With r2SCAN ΔSCF on r2SCAN+rVV10 geometries, we obtain for a surface Si atom (bonded to 2 Si, and to 2 O and Ru of the adsorbate; 0.1 Å above the adsorbate-free surface's top heavy atom; one of 2 alike) beside reacted RuO4 (split into Ru (on Si), 2 × OH (with H from the slab, on Si) and 2 × O (on Si)) on Si(111), with one H on each top Si atom (coverage 0.87 per nm²) (remark: its lab check passed, but had no case like this; other products may be lower) a Si 2p3/2 core-level binding energy (CLBE, from the surface's pre-adsorption vacuum level, aligned to one measured peak) of 105.21 eV, a silicon 2p3/2 core-electron binding energy shift (ΔCEBE) from the same level in the substrate of 1.22 eV, a Si 2p3/2 core-level shift excluding final-state screening, relative to the same line of the substrate of 0.78 eV and a screening component of the substrate-referenced silicon 2p3/2 binding-energy shift of 0.44 eV.